Calculated properties

Task: estimate the transition-state theory on RPBE//r2SCAN+rVV10 result for the reaction O-AlMe2* + H2 → O-AlHMe* + CH4 (co-reactant's ligand exchange; following O-H* + AlMe3 → O-AlMe2* + CH4; the grafted Al is bonded to one O and one OH of the surface) on (101)-oriented alpha-cristobalite SiO$_{2}$ with a silanol number of 4.9 OH/nm2 (all single silanols) (1.63 nm² supercell) (remark: r2SCAN+rVV10 missed its lab check on barriers).
Answer: log10 of the rate of crossing the barrier in s⁻¹ (from the gas at 1 Torr, per free site, 100 °C) -17.8, log10 of the rate of crossing the barrier in s⁻¹ (from the gas at 1 Torr, per free site, 200 °C) -13.0, log10 of the rate of crossing the barrier in s⁻¹ (from the gas at 1 Torr, per free site, 300 °C) -9.9 and log10 of the rate of crossing the barrier in s⁻¹ (from the gas at 1 Torr, per free site, 400 °C) -7.7

Q: What does transition-state theory on HSE06-D3(BJ)//r2SCAN+rVV10 with a CCSD(T) cluster correction give for the reaction SnH4(g) + H* → SnH3* + H2(g) (exchange with a surface group; the molecule's Sn atom gives one of its own H atoms to the leaving group, and takes the surface's) at a surface Si atom on Si(111):H (1.15 nm² supercell) (remark: not checked against measurements)?
A: The log10 of the rate of crossing the barrier in s⁻¹ (from the gas at 1 Torr, per free site, 400 °C) is -9.6, the log10 of the rate of crossing the barrier in s⁻¹ (from the gas at 1 Torr, per free site, 600 °C) is -6.2, the log10 of the rate of crossing the barrier in s⁻¹ (from the gas at 1 Torr, per free site, 800 °C) is -4.0, the log10 of the rate of crossing the barrier in s⁻¹ (from the gas at 1 Torr, per free site, 1000 °C) is -2.4 and the log10 of the rate constant of crossing the barrier in s⁻¹ (from the adsorbed state, 400 °C) is -2.3.

Task: estimate the transition-state theory on r2SCAN+rVV10 result for the etch step Br2(g) → Br (on a further H) + Br (on the site's own Ge and its neighbour Ge), with the surface's Ge-Ge (the named bond) and Ge-Ge and Ge-H parted, which frees HBr (the first reaction of Br2 near the Ge-Ge back bond of (*Ge)(*GeH)GeBr2; once the site has reacted with 1 HBr) on Ge(110) covered by 1 ML H (one per top Ge atom) (1.36 nm² surface cell) (remark: this method missed its lab check on barriers; a lower path may exist; another bond may react more easily).
Answer: log10 of the rate of crossing the barrier in s⁻¹ (from the gas at 1 Torr, per free site, 25 °C) 2.3, log10 of the rate of crossing the barrier in s⁻¹ (from the gas at 1 Torr, per free site, 250 °C) 2.3, log10 of the rate of crossing the barrier in s⁻¹ (from the gas at 1 Torr, per free site, 600 °C) 2.4, log10 of the rate constant of crossing the barrier in s⁻¹ (from the adsorbed state, 25 °C) 5.1, log10 of the rate constant of crossing the barrier in s⁻¹ (from the adsorbed state, 250 °C) 8.3 and log10 of the rate constant of crossing the barrier in s⁻¹ (from the adsorbed state, 600 °C) 10.0